First-principles data

Within WC, the (010) surface of ScSbTe3 in Pnma (8.4-Å-thick slab) is found to have an IP of 4.97 eV.
The (10-11) surface of Mg2PbF6 in P-31m (10.3 Å film) was studied in LDA, where its electron affinity (EA) equals 2.91 eV.
Within r²SCAN, the (100) surface of Mg6AuZn in I4/mmm (4.6-Å-thick slab) is found to have a vacuum work function of 3.96 eV.
Within HSE12, Bi5S8 in F-43m is found to have a mean density of states in a window of roughly ±0.4 eV centred on EF of 0.210 states/eV per atom.
Within vdW-DF2, Mg4PdPtCu6 in R-3m is found to have a mean density of states in a window of roughly ±0.4 eV centred on EF of 0.308 states/eV per atom.
Within HSE12, SnGe6Si in Cm is found to have a mean density of states in a window of roughly ±0.4 eV centred on EF of 0.013 states/eV per atom.
The (10-10) surface of Ni6Ge2Si in P-62m (22.2-Å-thick slab) was studied in GGA-PBEsol, where its mean density of states in a window of roughly ±0.2 eV centred on EF equals 0.440 states/eV per atom.
Within r2SCAN+D3(BJ), a neutral O vacancy defect (Vac_O) in lanthanum copper oxytelluride (LaCuOTe) in P4/nmm (relative to the pure elements, supercell of 32 atoms) is found to have a formation enthalpy of 6.70 eV.